First-principles data

When F on O's site next to Sc on Hf's site in monoclinic HfO2 (P21/c) (charge +1, spin 1/2, on the O site with 3 Hf at a mean 2.08 Å, about C1 symmetry, nucleus: O with 3 Hf at 2.04 to 2.15 Å, 2.71 Å from the atom with the most spin) is calculated with r2SCAN on HSE06 geometries (remark: in a test radical the isotropic part was over 25% off the all-electron value), the isotropic ¹⁷O hyperfine coupling a is -12.6 MHz and the axial ¹⁷O hyperfine coupling b (A∥ = a + 2b) is -12.8 MHz. When a Sr dopant on an Al site (Sr_Al) in normal spinel Al2MgO4 is calculated with DD-RSH-CAM (remark: a lower state may be missing; this method missed its lab check on levels), the zero phonon line (electron capture at charge 0) is 6.69 eV, the relaxation energy (electron capture at charge 0) is 1.41 eV, the mean phonon energy (electron capture at charge 0) is 71 meV, the lower bound on the Huang Rhys factor (electron capture at charge 0) is 19.8, the classical barrier to nonradiative capture (electron capture at charge 0) is 4.94 eV and the emission peak if radiative (electron capture at charge 0) is 5.28 eV. We ran HSE06 hybrid DFT on a Zr–Zr defect pair (Zr_Sc–Zr_Sc) in cubic Sc2O3 (minimum-energy configuration at every charge state) (remark: the supercell may bias an open shell's anisotropy; not checked against measurements) and found that its change in formation energy at a hydrostatic volume change of -1.5% (charge -1, Fermi level at the valence band top) is 146 meV, its change in formation energy at a hydrostatic volume change of +1.5% (charge -1, Fermi level at the valence band top) is -144 meV, its change in formation energy at -2% biaxial strain in the (001) plane in the most favourable orientation (charge -1, Fermi level at the valence band top) is 147 meV, its change in formation energy at +2% biaxial strain in the (001) plane in the most favourable orientation (charge -1, Fermi level at the valence band top) is -310 meV, its change in formation energy at -1% strain under uniaxial stress along [110] in the most favourable orientation (charge -1, Fermi level at the valence band top) is 3 meV and its change in formation energy at +1% strain under uniaxial stress along [110] in the most favourable orientation (charge -1, Fermi level at the valence band top) is -84 meV. When CO2 on NH2/H-terminated Si(100)-(2×1), one of each per dimer, with the NH2 groups all on one side of the dimer row (coverage 0.85 per nm², reacted: 1 of its O on 1 Si, its C on 1 Si, inserted into a surface bond, and in the surface 1 Si-Si bond opened) is calculated with HSE06-D3//r2SCAN+rVV10 (remark: not checked against measurements; other products may be lower), the reactive adsorption energy from the gas (negative if exothermic) is -0.70 eV.